When bromellite (BeO) (-1% uniaxial strain along [11-20]) is calculated with r²SCAN, the lattice constant a is 2.693 Å, the lattice constant c is 4.381 Å, the density is 3.038 g/cm³, the mean distance to the nearest neighbour is 1.638 Å, the shortest distance from Be to its first shell of neighbours is 1.638 Å and the longest distance from Be to its first shell of neighbours is 1.654 Å. When unstrained BeO (P63mc) is measured, the density is 3.01 g/cm³ (theoretical density). When unstrained BeO (hexagonal, P63mc) is measured, a = 2.7, c = 4.39 Å. We ran PET-MAD-S 1.6+D3(BJ) (machine-learned potential) on tetragonal ScInN2 (I4_1/amd) and found that its volume is 11.8 Å³/atom. We ran PBEsol on cubic Pb2AlTaO6 (Fm-3m) (at 6 GPa) (remark: without LO-TO splitting) and found that its highest zone-center phonon frequency is 860 cm-1. When monoclinic CoAsO4 (C2/m) is calculated with HSE06+D3(BJ) (remark: without LO-TO splitting), the highest zone-center phonon frequency is 732 cm-1. We ran PBEsol on InGa2Sb3 (C2/m) and found that its lowest optical phonon at the zone centre (negative if imaginary) is 29.59 cm⁻¹, its mean lattice thermal conductivity at 300 K is 8.504 W/(m K) and its mean lattice thermal conductivity at 300 K with a single isotope of each element is 8.555 W/(m K). We ran HSE06 on GeSc2STe3 (R3m) (+1% biaxial strain in the (0001) plane, other dimensions held) and found that its density of states within about 0.2 eV of the Fermi level is 0.208 states/eV per atom. When orthorhombic W3MoCo2 (Fmm2) is calculated with optB88-vdW, the calculated band gap is 0.00 eV. We ran PBEsol on CaSnF6 (Fm-3m) (at 4 GPa) and found that its static dielectric constant is 4.9.